Calculations on Ba2TiSnO6 [Fm-3m] with MACE-MPA-0 (machine-learned potential) yield a V/N of 13.8 Å³ per atom.
With DFT (r2SCAN), we obtain for Pd4Ni2Ge3 [Amm2] an a-axis lattice constant of 3.555 Å, a unit-cell parameter b of 10.90 Å and a lattice constant c of 6.498 Å.
Calculations on an atomically thin sheet of Bi5SbTe9 with DFT (LDA) yield a conduction band minimum below the vacuum level of 4.75 eV.
Calculations on a neutral indium vacancy defect (VIn) (site 2 of 3) in In5AlSb6 [Pmm2] (calculated in a cell of 24 atoms) with DFT-PBEsol yield an average outward displacement of the defect's nearest neighbors of -0.442 Å and a largest host-atom relaxation distance of 0.532 Å.